Calculated properties

gas-phase ligand substitution of the iridium acetylacetonate complex Ir(acac)(CO)$_{2}$ with GeH$_{4}$ yielding IrH(CO)$_{2}$ and GeH$_{3}$OC(CH$_{3}$)(CHC(CH$_{3}$)(O)), acac: acetylacetonate by transition-state theory with Eckart tunneling on ωB97M-V//ωB97X-D3(BJ) (remark: not checked against measurements) => log10 of the reaction probability per collision (100 °C, high-pressure limit) -24.9, log10 of the reaction probability per collision (200 °C, high-pressure limit) -19.0, log10 of the reaction probability per collision (300 °C, high-pressure limit) -16.0, log10 of the reaction probability per collision (400 °C, high-pressure limit) -14.2
gas-phase oxidative addition TaHCp2 + Si2H6 → TaH(SiH3)2Cp2 by transition-state theory with Eckart tunneling on ωB97M-V//ωB97X-D3(BJ) (remark: this method missed its lab check on rates; spin-contaminated; needs a change of spin, so may be far slower; may be far slower at low pressure; strong spin-orbit coupling is left out) => log10 of the reaction probability per collision (100 °C, singlet path, high-pressure limit) -10.2, log10 of the reaction probability per collision (200 °C, singlet path, high-pressure limit) -9.3, log10 of the reaction probability per collision (300 °C, singlet path, high-pressure limit) -8.7, log10 of the reaction probability per collision (400 °C, singlet path, high-pressure limit) -8.2
Cu(dmap)2 + OH → Cu(CH$_{3}$N(CH$_{2}$)CH$_{2}$CH(CH$_{3}$)O)(dmap) + H$_{2}$O (gas-phase abstraction), dmap: 1-dimethylamino-2-propoxide by transition-state theory with Eckart tunneling on ωB97M-V//ωB97X-D3(BJ) (remark: not checked against measurements; spin-contaminated; overstated, as the saddle lies below the reactants) => log10 of the reaction probability per collision (100 °C, high-pressure limit) -3.1, log10 of the reaction probability per collision (200 °C, high-pressure limit) -3.5, log10 of the reaction probability per collision (300 °C, high-pressure limit) -3.8, log10 of the reaction probability per collision (400 °C, high-pressure limit) -3.9